Simulation summary

Within PBEsol, Ta3MoN4 in P-6m2 (remark: without LO-TO splitting) is found to have a highest zone-center phonon of 626 cm⁻¹.

Within r²SCAN, Cu2AlBS4 in I-4 (under biaxial strain of +1.6% in the (001) plane, other dimensions fixed) (remark: without LO-TO splitting) is found to have a highest zone-center phonon of 579 cm⁻¹.